DFT results

NiAu3In8 [Pm-3m] was studied in vdW-DF-cx, where its calculated band gap equals 0.00 eV.